| Compound | System | Theory | Remark | Result |
|---|---|---|---|---|
| a (110) superlattice of rutile TiO2 and SiO2 | 1 and 1 cation planes in turn, stress-free, space group Pmm2, the ideal rutile cell's axes a ≤ b, single domain at 0 K and fixed strain | PBEsol | the same calculation in r2SCAN+rVV10 missed its lab check; the cell is polar, so this may be a frozen ferroelectric's response; undoped rutile TiO2 comes out much too soft | isotropic average of the static dielectric tensor 35.7; static k value (out of plane) 26.2; static ε_r (E ∥ a) 33.6; static permittivity ε_b 33.6; zero-frequency relative permittivity for E ∥ c 40.0 |
| Ba-doped monoclinic Hf₀.₅Zr₀.₅O₂ (P21/c) with Ba on 3.12% of cation sites and charge-compensating vacancies on 1.56% of O sites | ε_xx = ε_yy = +3% referred to the polar phase's (001) plane, this phase's own lowest-energy orientation, one SQS realization, Zr₁₆Hf₁₅BaO₆₃ | r²SCAN+rVV10 | not checked against measurements | mean static dielectric constant at fixed strain 19.3; ε_r,⊥ (static, clamped), long axis and twofold axis in the film's plane 20.9; direction-averaged optical permittivity 4.69; lowest principal low-frequency permittivity at constant strain, electronic plus ionic 16.5; intermediate principal low-frequency dielectric constant at constant strain, ionic plus electronic 20.4; largest principal static dielectric constant at fixed strain 21.1 |
| Sr-doped monoclinic Hf₀.₅Zr₀.₅O₂ (P21/c) with Sr on 3.12% of cation sites and charge-compensating vacancies on 1.56% of O sites | ε_xx = ε_yy = 0% referred to the polar phase's (001) plane, this phase's own lowest-energy orientation, one SQS realization, Zr₁₆Hf₁₅SrO₆₃ | PBEsol | not checked against measurements | mean static dielectric constant at fixed strain 19.5; static permittivity normal to the film at fixed strain, with its long axis along the film's normal and its twofold axis in the film's plane 16.4; direction-averaged optical permittivity 5.10; lowest principal low-frequency permittivity at constant strain, electronic plus ionic 16.1; intermediate principal low-frequency dielectric constant at constant strain, ionic plus electronic 21.0; largest principal static dielectric constant at fixed strain 21.5 |
| tetragonal (P42/nmc) ZrO₂:La with La at a cation-site fraction of 6.25% and compensating V_O at an O-site fraction of 1.56% | stress-free, Zr₃₀La₂O₆₃ SQS supercell, one configuration | PBEsol | the same calculation in r2SCAN+rVV10 missed its lab check | mean static dielectric constant at fixed strain 53.4; lowest principal low-frequency permittivity at constant strain, electronic plus ionic 22.6; intermediate principal low-frequency dielectric constant at constant strain, ionic plus electronic 65.2; largest principal static dielectric constant at fixed strain 72.5 |
| Bi-doped anatase TiO₂ with 2 Bi substituting for Ti and 1 oxygen vacancy per 8 formula units | lowest-energy configuration in the search, zero-stress geometry, symmetry P-1, a ≤ b along the parent anatase axes, single-domain crystal at constant strain, 0 K | r²SCAN+rVV10 with PBEsol's Born charges and ε∞ | this method missed its lab check; the anatase cell is probably only metastable | isotropic average of the static dielectric tensor 28.6; static ε_r (E ∥ a) 23.4; static permittivity ε_b 33.8; zero-frequency relative permittivity for E ∥ c 28.4 |
| perovskite KTaO3 | (001) film at -2% biaxial strain, space group P4mm, pseudocubic axes a ≤ b, single domain at 0 K and fixed strain | LDA | the same calculation in r2SCAN+rVV10 missed its lab check; the cell is polar, so this may be a frozen ferroelectric's response; the soft mode is very sensitive to the pseudopotentials | isotropic average of the static dielectric tensor 44.5; static dielectric constant perpendicular to the film 36.1; static ε_r (E ∥ a) 48.7; static permittivity ε_b 48.7; zero-frequency relative permittivity for E ∥ c 36.1 |
| polar orthorhombic (Pca21) Hf₀.₇₅Zr₀.₂₅O₂ with Sc on 6.25% of the cation sites and compensating vacancies on 1.56% of the O sites | stress-free, Hf₂₃Zr₇Sc₂O₆₃ SQS supercell, one configuration | HSE06 | - | mean static dielectric constant at fixed strain 21.5; static dielectric constant along the long a axis at fixed strain 18.8; low-frequency dielectric constant along [010], clamped cell 22.7; ε_33^S (static, polar axis c) 22.9 |
| polar orthorhombic (Pca21) HfO₂ with Be on 3.12% of the cation sites and compensating vacancies on 1.56% of the O sites | (001) film, +2% biaxial strain, one Hf₃₁BeO₆₃ SQS | r2SCAN | not checked against measurements | mean static dielectric constant at fixed strain 24.5; ε_zz^S (static, z along the film normal) 25.4; direction-averaged optical permittivity 4.60; static dielectric constant along the long a axis at fixed strain 20.2; low-frequency dielectric constant along [010], clamped cell 27.9; ε_33^S (static, polar axis c) 25.4 |
| tetragonal Hf₀.₅Zr₀.₅O₂ (P42/nmc) whose O sites are 3.12% vacant, uncompensated | stress-free, Hf₁₆Zr₁₆O₆₂ SQS supercell, one configuration | HSE06 | the same calculation in r2SCAN+rVV10 missed its lab check | mean static dielectric constant at fixed strain 61.3; lowest principal low-frequency permittivity at constant strain, electronic plus ionic 18.1; intermediate principal low-frequency dielectric constant at constant strain, ionic plus electronic 81.6; largest principal static dielectric constant at fixed strain 84.2 |
| Gd-doped monoclinic Hf₀.₅Zr₀.₅O₂ (P21/c) with Gd on 12.5% of cation sites and charge-compensating vacancies on 3.12% of O sites | ε_xx = ε_yy = 0% referred to the polar phase's (001) plane, this phase's own lowest-energy orientation, one SQS realization, Hf₁₄Zr₁₄Gd₄O₆₂ | r²SCAN+rVV10 | not checked against measurements | mean static dielectric constant at fixed strain 18.2; static permittivity normal to the film at fixed strain, with its long axis along the film's normal and its twofold axis in the film's plane 15.9; direction-averaged optical permittivity 4.63; lowest principal low-frequency permittivity at constant strain, electronic plus ionic 15.6; intermediate principal low-frequency dielectric constant at constant strain, ionic plus electronic 19.2; largest principal static dielectric constant at fixed strain 19.9 |
| Sr₄Ti₃O₁₀:Zr (Ruddlesden-Popper structure, 1 Zr in place of Ti per 2 f.u.) | stress-free, space group C2/m, the ideal Ruddlesden-Popper cell's axes a ≤ b, single domain at 0 K and fixed strain | LDA | the same calculation in r2SCAN+rVV10 missed its lab check | isotropic average of the static dielectric tensor 101; static ε_r (E ∥ a) 130; static permittivity ε_b 131; zero-frequency relative permittivity for E ∥ c 39.9 |
| Y,Ge-codoped polar orthorhombic (Pca2_1) Hf₀.₅Zr₀.₅O₂ with Y on 12.5% and Ge on 6.25% of the cation sites and compensating vacancies on 3.12% of the O sites | stress-free, Hf₁₃Zr₁₃Y₄Ge₂O₆₂ SQS supercell, one configuration | PBEsol | - | mean static dielectric constant at fixed strain 26.1; static dielectric constant along the long a axis at fixed strain 21.3; low-frequency dielectric constant along [010], clamped cell 26.1; ε_33^S (static, polar axis c) 30.9 |
| tetragonal (P42/nmc) ZrO₂:Sr with Sr at a cation-site fraction of 3.12% and compensating V_O at an O-site fraction of 1.56% | ε_xx = ε_yy = 0% referred to the polar phase's (001) plane, this phase's own lowest-energy orientation, one SQS realization, Zr₃₁SrO₆₃ | r²SCAN+rVV10 | this method missed its lab check; functionals disagree widely | mean static dielectric constant at fixed strain 64.1; zero-frequency out-of-plane permittivity, strain-clamped, with in-plane fourfold axis 87.6; lowest principal low-frequency permittivity at constant strain, electronic plus ionic 20.7; intermediate principal low-frequency dielectric constant at constant strain, ionic plus electronic 62.7; largest principal static dielectric constant at fixed strain 108.7 |
| tetragonal (P42/nmc) HfO₂:Co with Co at a cation-site fraction of 6.25% and compensating V_O at an O-site fraction of 3.12% | stress-free, Hf₃₀Co₂O₆₂ SQS supercell, one configuration | r²SCAN+rVV10 | this method missed its lab check; the tetragonal cell is distorted, and is tetragonal only on average | mean static dielectric constant at fixed strain 31.9; lowest principal low-frequency permittivity at constant strain, electronic plus ionic 19.4; intermediate principal low-frequency dielectric constant at constant strain, ionic plus electronic 31.0; largest principal static dielectric constant at fixed strain 45.1 |
| 8-formula-unit SrHfO₃ perovskite supercell with 1 Al substituted for Hf and 1 F for O | most stable configuration found, fully relaxed, P1 symmetry, pseudocubic a ≤ b ≤ c, clamped single-domain values at 0 K | r²SCAN+rVV10 with PBEsol's Born charges and ε∞ | this method missed its lab check | isotropic average of the static dielectric tensor 28.0; static ε_r (E ∥ a) 27.5; static permittivity ε_b 26.6; zero-frequency relative permittivity for E ∥ c 29.9 |
| tetragonal Al:HfO₂ (space group P42/nmc) with 12.5% Al on the cation sublattice, 3.12% compensating vacancies on the O sublattice and sequential dopant filling of adjacent cation layers perpendicular to the polar phase's c axis | no applied stress or strain, modeled with a Hf₂₈Al₄O₆₂ cell | r2SCAN | the same calculation in r2SCAN+rVV10 missed its lab check; the tetragonal cell is distorted, and is tetragonal only on average | mean static dielectric constant at fixed strain 24.1; lowest principal low-frequency permittivity at constant strain, electronic plus ionic 16.6; intermediate principal low-frequency dielectric constant at constant strain, ionic plus electronic 24.4; largest principal static dielectric constant at fixed strain 31.2 |